Calculated properties

Sr2MgIn3 intermetallic (Cm, No. 8) by r²SCAN => formation enthalpy -0.52 eV/atom
TaMo (Fd-3m) by PET-OMAD-S (machine-learned potential) => longitudinal sound velocity vl (polycrystalline) 4.670 km/s, vt (polycrystal) 2.136 km/s, θD^el 282.6 K
TaNb2Mo3Al2 intermetallic (C2, No. 5) by SevenNet-l3i5 (machine-learned potential) (remark: without LO-TO splitting) => ω_max(Γ) 329 cm⁻¹
Ta7Pt intermetallic (I4/mmm, No. 139), -1.5% uniaxial strain along [100] by r²SCAN => N(E) within ~0.2 eV of EF 0.672 states/eV per atom, E(ε) − E(0) 2.773 meV atom⁻¹, uniaxial stress σ (positive in tension) -3.245 GPa
Co3Si (Pm-3m), +0.75% biaxial strain in the (111) plane by r²SCAN => lattice parameter a 3.530 angstrom, ρ 7.733 g/cc, nearest-neighbor distance averaged over all atoms 2.487 angstrom, shortest Co nearest-neighbour distance 2.487 angstrom, d_max from Co to its first coordination shell 2.506 angstrom, strain perpendicular to the (111) plane -0.370 %
indium oxide (In2O3) (C2/m, No. 12) by evGW0@r2SCAN => calculated band gap 2.37 eV; vs experiment: In2O3 (Ia-3): band gap = 2.7 eV
beryllium gold tin sulfide BeAu2SnS4 (I-4, No. 82), on the lattice of BeAg2SnS4 by r²SCAN => calculated smallest direct gap 0.323 eV
Zr4Si2CN (P-3m1), on the lattice of Ti4Si2CN by PBEsol => nearest-neighbor distance averaged over all atoms 2.246 angstrom, mean distance between the zirconium site and the 3 closest atoms 2.133 angstrom